DFT results

Q: What does r2SCAN meta-GGA give for B4Si4Ge4AsP3 (P-4)?
A: The hole mass (harmonic mean over directions) is 0.238 m_e and the energy of mixing from BSiGeAs and BSiGeP in the P-4 structure is 6.555 meV/atom.

Q: What does r2SCAN meta-GGA give for neutral Bi on the Cd site (next to 6 S) in BiCdS2Cl (C2/m) (calculated in a cell of 30 atoms) (remark: doubtful)?
A: The net spin moment of the cell is 0.996 μB.

Task: estimate the PET-MAD-S 1.6 (machine-learned potential) result for Sc3As2S (C2/m).
Answer: volume 19.6 Å³ per atom

Q: What does DFT-LDA give for a (110)-oriented surface of InNb3 (P4/mmm) (film 9.6 angstroms in thickness) (remark: doubtful: it includes the strain energy of another functional's geometry)?
A: The surface energy is 2.14 J/m².

Task: estimate the r2SCAN meta-GGA result for a neutral La interstitial in La4PdAg3 (Pmm2) (32-atom cell).
Answer: largest shift of a host atom 0.410 Å

Q: What does N12 give for Te incorporated on the S sublattice (site 4 of 6) in Sn4ZrS6Se4 (P3m1) (on 1 of 18 sublattice sites)?
A: The calculated widest gap near the Fermi level is 0.592 eV and the calculated gap between filled and empty levels is 0.592 eV.

Q: What does HSE06 hybrid DFT give for a neutral Cu-on-Si antisite in CaCu6Si2 (P4/mmm) (36-atom cell)?
A: The density of states within about 0.4 eV of the Fermi level is 0.274 states/eV per atom.

Q: What does BEEF-vdW give for Ba2Cu3O5 (Immm)?
A: The density of states within about 0.2 eV of the Fermi level is 0.303 states/eV per atom.

Q: What does DFT (PBEsol) give for Si substituting for C (7-fold site) in Ce2Ni5C3 (P4/mbm) (1 in 12)?
A: The substitution energy is 1.36 eV.

Q: What does BEEF-vdW give for Zn substituting for Ga in Nb3GaC2 (P63/mmc) (1 in 8) (remark: doubtful: it includes the strain energy of another functional's geometry)?
A: The substitution energy is 0.50 eV.

Task: estimate the r2SCAN meta-GGA result for a neutral vacancy on the Al sublattice (3-fold site) in SnAl5CaBa4 (P-6m2) (calculated in a cell of 33 atoms) (remark: doubtful: the average over energy may be far from the value at the Fermi level itself, and can even change the other way).
Answer: density of states within about 0.4 eV of the Fermi level 0.330 states/eV per atom

Task: estimate the HSE06 hybrid DFT result for a (11-20)-oriented surface of Zn3BeSe4 (R3m) (film 9.7 angstroms in thickness).
Answer: mean distance to the nearest neighbour 2.339 Å, distance between the film's outermost nuclei 8.430 Å and shortest distance between two atoms 2.153 Å

Q: What does PET-OMat-S (machine-learned potential) give for Cu2RhBa (R3m) (remark: without LO-TO splitting)?
A: The highest zone-center phonon frequency is 224 cm⁻¹.

Task: estimate the r2SCAN+SOC result for Sr incorporated on the Ca sublattice (next to 4 Ca and 12 Pt) in Pt8LaCa3 (Cm) (on 1 of 9 sublattice sites).
Answer: density of states within about 0.4 eV of the Fermi level 0.566 states/eV per atom

Q: What does r2SCAN+SOC give for a (100)-oriented surface of PdPt2Ti2 (P4/mbm) (film 3.6 angstroms in thickness)?
A: The calculated band gap is 0.00 eV.

Task: estimate the HISS result for the (11-20) surface of CsInVCl6 (P312) (6.5 Å film) (remark: not the ground state).
Answer: largest spin moment on one atom 2.559 μB

Task: estimate the HSE06 hybrid DFT result for the (10-10) surface of Ta2Mo (P-3m1) (11.9 Å film).
Answer: calculated band gap 0.00 eV

Task: estimate the r2SCAN meta-GGA result for neutral Pd on the Te site (site 2 of 8) in Pd2PtHfTe8 (P3m1) (calculated in a cell of 36 atoms) (remark: doubtful: the result may have an error that comes from the set-up or the analysis).
Answer: mean outward shift of the defect site's first shell of neighbours -0.087 Å

Task: estimate the r2SCAN meta-GGA result for a neutral vacancy on the Ga sublattice (site 2 of 3) in Ga4Zn3PdBa2 (P-4m2) (30-atom host supercell, chemical potentials taken from the elemental phases).
Answer: formation energy 0.94 eV

Q: What does DFT-LDA give for Sb incorporated on the Te sublattice in HgRbCsTe (F-43m) (on 1 of 8 sublattice sites) (remark: doubtful: it includes the strain energy of another functional's geometry)?
A: The substitution energy is 2.34 eV.

Task: estimate the DFT (PBEsol) result for a (110)-oriented surface of AlCuFeTi (F-43m) (film 12.4 angstroms in thickness).
Answer: work function 4.40 eV

Task: estimate the MS-B86bl result for Se substituting for S (next to 3 Co and 1 S) in Co3CuS8 (R-3) (1 in 16) (remark: doubtful: it includes the strain energy of another functional's geometry).
Answer: substitution energy 0.00 eV

Task: estimate the WC result for a neutral Sn interstitial in Zn2SnCs2Te4 (P-1) (27-atom host supercell, chemical potentials taken from the elemental phases) (remark: doubtful: it includes the strain energy of another functional's geometry).
Answer: formation energy 1.68 eV

Q: What does HSE06 hybrid DFT give for a neutral Nb vacancy (14-fold site) in Ti4Nb3Pt2 (P-3m1) (36-atom cell)?
A: The density of states within about 0.4 eV of the Fermi level is 0.541 states/eV per atom.